DFT results

| formula | space group | case | method | remark | result |
|---|---|---|---|---|---|
| MoPdSi | F-43m | - | GGA-PBE | without LO-TO splitting | highest Γ-point phonon frequency 240 cm^-1 |
| TiWTe8 | P422 | +2.4% biaxial strain in the (001) plane | MACE-MPA-0 (machine-learned potential) | - | strain-induced change in total energy 9.105 meV/atom; average in-plane normal stress (+ tensile, − compressive) 1.910 GPa |
| V2AlGaO6 | R3 | - | r²SCAN | - | electronic density of states near the Fermi level (within about 0.2 eV) 0.140 states/eV per atom; spin polarization around the Fermi energy 100 %; largest atomic spin magnetic moment 1.843 μB |
| Ni8CN | P4/mmm | - | MACE-MPA-0 (machine-learned potential) | - | E_f 0.1 eV/atom |